Computed values

compound; symmetry; case; theory; result
Bi2CaO6Ti; R3, no. 146; pressurized to 4 GPa; HSE06 hybrid DFT; "calculated smallest valence-to-conduction band gap at the same k-point 4.166 eV; reciprocal of the direction-averaged inverse hole effective mass 1.930 m_0"
Al2CoSr; P2_1/m, no. 11; -; r2SCAN meta-GGA; elastic-constant Debye temperature TD 376.1 K